First-principles data

At the DFT (PBEsol) level, Hf2GaC (R3m) (at 4 GPa) shows an average vF of 5.804 10⁵ m/s.

At the rVV10 level, C₄H₂N₁₀O₇ (Pc) (at 3 GPa) (remark: doubtful) shows an electron band mass of 4.57 mₑ.

According to DFT (PBEsol), Cd₂HgZnS₄ (Cm) has an electron band mass of 0.09 mₑ.

According to DFT (PBEsol), Hf₂Ga₃Si (Fddd) has a calculated Eg of 0.0 eV.